Simulation summary

| crystal | symmetry | method | result |
|---|---|---|---|
| hexagonal GeNbTi | P-62m, hexagonal | r²SCAN | main component Vzz of the EFG tensor at Ti -1.39 ×10²¹ V/m²; Ti-site field-gradient asymmetry parameter 0.13; magnitude of the Ti quadrupole coupling constant 8.32 MHz; highest nuclear quadrupole resonance frequency of titanium 1.78 MHz; main component Vzz of the EFG tensor at Nb -3.84 ×10²¹ V/m²; Nb-site field-gradient asymmetry parameter 0.93 |
| tetragonal Co₂InSbTa₂ | I-42d, tetragonal | r²SCAN | main component Vzz of the EFG tensor at Ta 4.96 ×10²¹ V/m²; Ta-site field-gradient asymmetry parameter 0.88; magnitude of the Ta quadrupole coupling constant 380 MHz; highest nuclear quadrupole resonance frequency of tantalum 74.7 MHz; main component Vzz of the EFG tensor at Co 1.69 ×10²¹ V/m²; Co-site field-gradient asymmetry parameter 0.82 |
| GdAg2FeO4 | P-3m1 | r2SCAN+U | main component Vzz of the EFG tensor at Fe 7.06 ×10²¹ V/m²; Fe-site field-gradient asymmetry parameter 0.00 |
| tetragonal Mg₄SbSn | P4/mmm, tetragonal | r²SCAN | main component Vzz of the EFG tensor at Mg -0.46 ×10²¹ V/m²; Mg-site field-gradient asymmetry parameter 0.88; magnitude of the Mg quadrupole coupling constant 2.21 MHz; highest nuclear quadrupole resonance frequency of magnesium 0.597 MHz; main component Vzz of the EFG tensor at Sn 1.09 ×10²¹ V/m²; Sn-site field-gradient asymmetry parameter 0.00 |
| NiP3O9 | P212121 | r2SCAN+U | main component Vzz of the EFG tensor at Ni -5.79 ×10²¹ V/m²; Ni-site field-gradient asymmetry parameter 0.07; magnitude of the Ni quadrupole coupling constant 22.7 MHz; highest nuclear quadrupole resonance frequency of nickel 11.4 MHz |
| trigonal AuPt₂Te₃ | P-3m1, trigonal | r²SCAN | main component Vzz of the EFG tensor at Te 17.0 ×10²¹ V/m²; Te-site field-gradient asymmetry parameter 0.77 |
| cubic Cu₂In | Fd-3m, cubic | r²SCAN | main component Vzz of the EFG tensor at Cu -6.74 ×10²¹ V/m²; Cu-site field-gradient asymmetry parameter 0.00; magnitude of the Cu quadrupole coupling constant 35.9 MHz; highest nuclear quadrupole resonance frequency of copper 17.9 MHz; main component Vzz of the EFG tensor at In 0.00 ×10²¹ V/m² |
| Ba2Pt4InGa3 | P-4m2 | r²SCAN | main component Vzz of the EFG tensor at Ba 1.58 ×10²¹ V/m²; Ba-site field-gradient asymmetry parameter 0.43; magnitude of the Ba quadrupole coupling constant 9.02 MHz; highest nuclear quadrupole resonance frequency of barium 4.64 MHz; main component Vzz of the EFG tensor at In -0.70 ×10²¹ V/m²; In-site field-gradient asymmetry parameter 0.00 |
| tetragonal MgZr | P4/nmm, tetragonal | r²SCAN | main component Vzz of the EFG tensor at Mg -0.95 ×10²¹ V/m²; Mg-site field-gradient asymmetry parameter 0.00; magnitude of the Mg quadrupole coupling constant 4.59 MHz; highest nuclear quadrupole resonance frequency of magnesium 1.38 MHz; main component Vzz of the EFG tensor at Zr -1.48 ×10²¹ V/m²; Zr-site field-gradient asymmetry parameter 0.00 |
| NiPdTe2 | P-1 | r²SCAN | main component Vzz of the EFG tensor at Ni -4.34 ×10²¹ V/m²; Ni-site field-gradient asymmetry parameter 0.56; magnitude of the Ni quadrupole coupling constant 17.0 MHz; highest nuclear quadrupole resonance frequency of nickel 8.93 MHz |
| monoclinic F₂NaO₂V | P2₁, monoclinic | r²SCAN | main component Vzz of the EFG tensor at Na -0.44 ×10²¹ V/m²; Na-site field-gradient asymmetry parameter 0.99; magnitude of the Na quadrupole coupling constant 1.11 MHz; highest nuclear quadrupole resonance frequency of sodium 0.642 MHz; main component Vzz of the EFG tensor at V -4.74 ×10²¹ V/m²; V-site field-gradient asymmetry parameter 0.88 |
| monoclinic Cs₂HHgO | P2₁/m, monoclinic | r2SCAN+rVV10 | main component Vzz of the EFG tensor at O 13.8 ×10²¹ V/m²; O-site field-gradient asymmetry parameter 0.02; magnitude of the O quadrupole coupling constant 8.55 MHz; highest nuclear quadrupole resonance frequency of oxygen 2.56 MHz; main component Vzz of the EFG tensor at H 4.22 ×10²¹ V/m²; H-site field-gradient asymmetry parameter 0.01 |
| tetragonal PdRhSc₂ | P4/mmm, tetragonal | r²SCAN | main component Vzz of the EFG tensor at Pd 0.26 ×10²¹ V/m²; Pd-site field-gradient asymmetry parameter 0.00; magnitude of the Pd quadrupole coupling constant 4.16 MHz; highest nuclear quadrupole resonance frequency of palladium 1.25 MHz |
| trigonal AgCl₆RbTc | P-31c, trigonal | r2SCAN+rVV10 | main component Vzz of the EFG tensor at Tc -0.156 ×10²¹ V/m²; Tc-site field-gradient asymmetry parameter 0.05; magnitude of the Tc quadrupole coupling constant 0.487 MHz; highest nuclear quadrupole resonance frequency of technetium 0.081 MHz; main component Vzz of the EFG tensor at Cl 14.4 ×10²¹ V/m²; Cl-site field-gradient asymmetry parameter 0.31 |
| tetragonal AgBr₆K₂Sn | I4/m, tetragonal | r2SCAN+rVV10 | main component Vzz of the EFG tensor at K -1.09 ×10²¹ V/m²; K-site field-gradient asymmetry parameter 0.00; magnitude of the K quadrupole coupling constant 1.58 MHz; highest nuclear quadrupole resonance frequency of potassium 0.792 MHz; main component Vzz of the EFG tensor at Ag 1.66 ×10²¹ V/m²; Ag-site field-gradient asymmetry parameter 0.00 |
| trigonal BaCaF₆Mg | P-31c, trigonal | r²SCAN | main component Vzz of the EFG tensor at Ba -3.19 ×10²¹ V/m²; Ba-site field-gradient asymmetry parameter 0.00; magnitude of the Ba quadrupole coupling constant 18.2 MHz; highest nuclear quadrupole resonance frequency of barium 9.12 MHz; main component Vzz of the EFG tensor at Ca 2.54 ×10²¹ V/m²; Ca-site field-gradient asymmetry parameter 0.00 |